First-principles data

1. Mn2FeO3 [Cmcm]: self-consistent phonons (a learned potential corrected by r2SCAN+U, on DFT's structure as the potential relaxed it when warm) vibrational free energy at 300 K by SCPH in a potential corrected to r2SCAN+U 19.2 meV per atom, volume at 300 K by SCPH in a potential corrected to r2SCAN+U 12.56 Å³ per atom, anharmonicity σ at 300 K by SCPH in a potential corrected to r2SCAN+U 0.33